First-principles data

Task: estimate the HSE result for the (100) surface of Ruddlesden-Popper Ba2ZrO4 in I4/mmm (6.3 Å film).
Answer: surface energy per unit area 0.96 J/m2

Q: What does HSE give for the (001) surface plane of monoclinic VK2Br6 in C2/m, #12 (5.9 Å slab)?
A: The calculated E_g is 1.93 eV.